crystal, symmetry, system, theory, result
Ga₅P₃As₂, "I-4m2, no. 119", at the lattice parameters of In₅P₃As₂, r²SCAN, "mean distance to the closest neighbouring atom 2.581 angstrom; ⟨d_NN⟩ (Ga site, 4-fold coordination) 2.592 angstrom"
Zr₂CO, "R-3m, no. 166", at the lattice parameters of Zr₂CN, PBEsol, "mean distance to the closest neighbouring atom 2.284 angstrom; ⟨d_NN⟩ (O site, 6-fold coordination) 2.361 angstrom"
MnZnSn, "P4/nmm, no. 129", at the lattice parameters of MnZnGe, r²SCAN, "mean distance to the closest neighbouring atom 2.542 angstrom; ⟨d_NN⟩ (Sn site, 9-fold coordination) 2.736 angstrom"
Ga₄NP₂As, "I-42m, no. 121", shear strain of +5.4% between the [110] and [001] directions, HSE06, mean distance to the closest neighbouring atom 2.132 angstrom; shortest N nearest-neighbour distance 1.980 angstrom; longest center-to-vertex distance in the N coordination polyhedron 2.019 angstrom
InScSeTe₂, "R-3m, no. 166", at the lattice parameters of BiScSeTe₂, r2SCAN+rVV10, "mean distance to the closest neighbouring atom 2.861 angstrom; ⟨d_NN⟩ (In site, 6-fold coordination) 2.940 angstrom"
Cu₂Se, "C2/m, no. 12", at the lattice parameters of Cu₂Te, rVV10, "mean distance to the closest neighbouring atom 2.509 angstrom; ⟨d_NN⟩ (Se site, 6-fold coordination) 2.607 angstrom"
CaAl2S4, R-3m, +3% shear strain between [1-100] and [0001], HSE06+D3, mean distance to the closest neighbouring atom 2.286 angstrom; shortest S nearest-neighbour distance 2.144 angstrom; longest center-to-vertex distance in the S coordination polyhedron 2.358 angstrom
Hf2ZrMoC4, Pmmm, on the lattice of Ti2ZrMoC4, r²SCAN, "mean distance to the closest neighbouring atom 2.193 angstrom; ⟨d_NN⟩ (Hf site, 6-fold coordination) 2.216 angstrom"